Calculated properties

crystal  system  functional  remark  Ti–N distance in the transition state, breaking bond [Å]  magnitude of the TS imaginary frequency with the slab atoms held fixed [1/cm]  Bader charge on the adsorbate in the transition state (net) [e]  ZPE correction to the forward barrier [eV]
reaction Ti(N(CH3)2)3(Cp)* → Ti(N(CH3)2)2(Cp)* + N(CH3)2* on Si-terminated C54-TiSi2(111) precovered with 13.2 H per nm²  A = 1.82 nm²  rev-vdW-DF2  the surface itself rearranges; counts from the reactant's rearranged layer; the top may be too high, as its layer is in a higher form than the reactant's; the search may have missed a lower arrangement of the layer; may include a further rebuilding of the surface  3.51  50  -0.34  0.03